Simulation summary

According to r2SCAN+U, a (100)-oriented surface of Ba2 Ni1 O6 W1 (Fm-3m) (outermost layer half a plane of Ba, subsurface O) has a sphere-integrated magnetisation of the outermost nickel atoms of 1.66 μB.

At the r2SCAN+U level, a (100)-oriented surface of Ge1 Mn1 O4 (Cmmm) (outermost layer O, subsurface MnGeO$_2$) shows a sphere-integrated magnetisation of the outermost manganese atoms of 2.61 μB.

According to r2SCAN+U, a (10-1)-oriented surface of Mn2 Na3 O6 Sb1 (C2/m) (outermost layer O, subsurface Na$_3$Mn$_2$SbO$_4$) has a sphere-integrated magnetisation of the outermost manganese atoms of 4.03 μB.

At the r2SCAN level, the (201) surface of TlEuMo2O8 (P4/nnc) (ending in O (out of Mo2O2) over O, half a plane of Mo2O2, O, O, TlEu, O, O, O, Mo2O (out of Mo2O2) and O) shows a sphere-integrated magnetisation of the outermost europium atoms of 5.97 μB.